Simulation summary

optB86b-vdW predicts that the neutral Ge_Sn defect in SnGe6Si [P3m1] (32-atom cell, from the pure elements) (remark: doubtful: it includes the strain energy of another functional's geometry) has a defect formation enthalpy ΔHf of -0.48 eV.

PET-MAD-S 1.6 (machine-learned potential) predicts that SrCaMg4 [P63mc] has a heat of formation of -0.13 eV per atom.

GGA-PBE gives AlSi2TaO8 [I-4m2] (remark: doubtful: it includes the strain energy of another functional's geometry) a heat of formation of -2.68 eV per atom.

GGA-PBE predicts that the TiTaCo2Si2 (100) surface [Pmn21] (7.3 Å film) has an E_vac − EF of 4.52 eV.

GGA-PBEsol predicts that MoV4Si3 [I4/mcm] has a heat of formation of -0.58 eV per atom.

GGA-PBE gives RuNiAl2 [P4/mmm] a density of electronic states g(E) within roughly 0.2 eV on either side of the Fermi level of 0.351 states/eV per atom and a mean Fermi velocity ⟨vF⟩ of 5.304 10⁵ m/s.

GGA-PBE predicts that the neutral V_Ga defect in LiGaSe2 [R3m] (28-atom cell, from the pure elements) has a defect formation enthalpy ΔHf of 3.24 eV.

TPSS predicts that a neutral B vacancy in AlB2-type TiB2 [P6/mmm] (24-atom cell) has a density of electronic states g(E) within roughly 0.4 eV on either side of the Fermi level of 0.269 states/eV per atom.